Simulation summary

formula; space group; functional; result
K3PbMn2Cl9; P-3m1; r2SCAN+U+rVV10; "mean Bader charge (K) 0.90 e; mean Bader charge (Pb) 1.34 e; mean Bader charge (Mn) 1.46 e; mean Bader charge (Cl) -0.77 e"
RaOsO3; P6_3/mmc; r²SCAN; "mean Bader charge (Ra) 1.66 e; mean Bader charge (Os) 1.86 e; mean Bader charge (O) -1.17 e"
Fe2MnGe; F-43m; r²SCAN; "mean Bader charge (Fe) 0.06 e; mean Bader charge (Mn) 0.43 e; mean Bader charge (Ge) -0.54 e"
LiCuMn2O6; Cm; r2SCAN+U; "mean Bader charge (Li) 0.91 e; mean Bader charge (Cu) 1.31 e; mean Bader charge (Mn) 1.99 e; mean Bader charge (O) -1.03 e"
V5Mo4Zn; P4/mmm; r²SCAN; "mean Bader charge (V) 0.67 e; mean Bader charge (Mo) -0.66 e; mean Bader charge (Zn) -0.71 e"
Y2AuZn; Pm; r²SCAN; "mean Bader charge (Y) 1.62 e; mean Bader charge (Au) -1.99 e; mean Bader charge (Zn) -1.25 e"
Pd2Ag2Zn; I4/mmm; r²SCAN; "mean Bader charge (Pd) -0.31 e; mean Bader charge (Ag) 0.06 e; mean Bader charge (Zn) 0.51 e"
Cs2Ce2TeS3; P3m1; r2SCAN+rVV10; "mean Bader charge (Cs) 0.77 e; mean Bader charge (Ce) 1.84 e; mean Bader charge (Te) -1.19 e; mean Bader charge (S) -1.35 e"